DFT results

According to r2SCAN+rVV10, the reaction OH(surface) + HF(g) → F(surface) + H2O(g) on hydroxylated monoclinic HfO₂ (001) slab, 7.6 bridging OH per nm², 0.9 OH per nm² replaced by F (1.05 nm² cell) (remark: not checked against measurements) has a mean reaction energy (from zero up to this coverage) of -0.46 eV. At the r2SCAN+rVV10 level, the reaction 1/2 Br2(g) → Br(surface) on initially clean Si(100)-p(2×2) with buckled dimers after adsorption of 13.5 Br atoms per nm² (1.18 nm² cell) (remark: this method missed its lab check on metals; a rebuilt layer, which a real surface needn't reach) shows a mean reaction energy (from zero up to this coverage) of -1.76 eV and a mean reaction energy (from 10.2 per nm² up to this coverage) of -1.25 eV.